Simulation summary

Crystal	Symmetry	Case	Functional	Fraction of the mode's kinetic energy localized on the defect's Si atom	Fraction of the mode's kinetic energy on an N atom 1.79 Å from the defect's Si (3rd largest fraction among 3 such atoms)
wurtzite GaN	P63mc	Li on Ga's site next to Si on Ga's site, charge 0, Cs symmetry, local vibrational mode: the 5th highest of 11, mostly of atoms other than the defect's Si and Li, in a phonon gap	DFT (r2SCAN)	0.03	0.03